Calculated properties

compound, system, theory, remark, ΔE_seg from a substitutional site in bulk RuAl (negative = attractive) [eV]
Si substituting for Al at the Σ5 (210)[001] symmetric tilt grain boundary in RuAl with the CsCl structure, "solute replacing Al at 3.6 Å from the GB plane, coverage of 1 atom per 1.19 nm²", DFT-r2SCAN, not checked against measurements, 0.04